Crystal; System; Method; Remark; Result
an O vacancy with added H near the interface of amorphous Al2O3 on SnO(001); 2.7 Å into the SnO from interface 1; r2SCAN+rVV10; "one site in one model; the passivant doesn't stay bonded at the defect; its depth differs with its charge; this method missed its lab check"; "d(O-H), q = +3 0.981 Å; harmonic O-H stretch frequency at charge +3 3413 cm⁻¹; fundamental O-H stretch frequency (anharmonic), charge state +3 3136 cm⁻¹; harmonic vibrational frequency of the O-D stretch, charge +3 2484 cm⁻¹; anharmonic O-D stretch wavenumber at charge state +3 2339 cm⁻¹"
V_O with added H near the a-Al2O3/a-SiO2 interface; in the amorphous Al2O3, 0.5 Å away from interface 2; r²SCAN; "one site in one model; the passivant doesn't stay bonded at the defect; its depth differs with its charge; this method missed its lab check"; "d(O-H), q = +3 0.986 Å; harmonic O-H stretch frequency at charge +3 3398 cm⁻¹; fundamental O-H stretch frequency (anharmonic), charge state +3 3158 cm⁻¹; harmonic vibrational frequency of the O-D stretch, charge +3 2473 cm⁻¹; anharmonic O-D stretch wavenumber at charge state +3 2347 cm⁻¹"
V_S + 2H defect close to the a-HfO2/1L-MoS2 interface; distance to interface 1 = 1.5 Å, in 1L-MoS2; r2SCAN+rVV10; "one site in one model; the passivant doesn't stay bonded at the defect; its depth differs with its charge; this method missed its lab check"; "d(O-H), q = +2 0.969 Å; harmonic O-H stretch frequency at charge +2 3705 cm⁻¹; fundamental O-H stretch frequency (anharmonic), charge state +2 3535 cm⁻¹; harmonic vibrational frequency of the O-D stretch, charge +2 2697 cm⁻¹; anharmonic O-D stretch wavenumber at charge state +2 2606 cm⁻¹"
O vacancy with added 2 H near the interface of La-doped HfO2/SiO2 on Si(001); 0.2 Å into a-HfO2 from interface 2 (first SiO2-HfO2 interface); r²SCAN; "one site in one model; this method missed its lab check"; "d(O-H), q = +2 0.969 Å; harmonic O-H stretch frequency at charge +2 3691 cm⁻¹; fundamental O-H stretch frequency (anharmonic), charge state +2 3508 cm⁻¹; harmonic vibrational frequency of the O-D stretch, charge +2 2687 cm⁻¹; anharmonic O-D stretch wavenumber at charge state +2 2590 cm⁻¹"
V_O–2H complex near the interface of m-HfO2(001) on a-SiO2; 2.5 Å from interface 1 in m-HfO2; r²SCAN; "one site in one model; this method missed its lab check"; "d(O-H), q = +2 0.968 Å; harmonic O-H stretch frequency at charge +2 3723 cm⁻¹; fundamental O-H stretch frequency (anharmonic), charge state +2 3551 cm⁻¹; harmonic vibrational frequency of the O-D stretch, charge +2 2710 cm⁻¹; anharmonic O-D stretch wavenumber at charge state +2 2619 cm⁻¹"
As dangling bond (backed by three Ga) with added OH near the interface of HfO2 on GaAs(110); 1.1 Å into the GaAs from interface 2, lower (110) face of GaAs against HfO2; r²SCAN; "one site in one model; the passivant doesn't stay bonded at the defect; the defect moves or rebonds away from this site; its depth differs with its charge; this method missed its lab check"; "d(O-H), q = -2 0.963 Å; harmonic O-H stretch frequency at charge -2 3772 cm⁻¹; fundamental O-H stretch frequency (anharmonic), charge state -2 3587 cm⁻¹; harmonic vibrational frequency of the O-D stretch, charge -2 2746 cm⁻¹; anharmonic O-D stretch wavenumber at charge state -2 2648 cm⁻¹"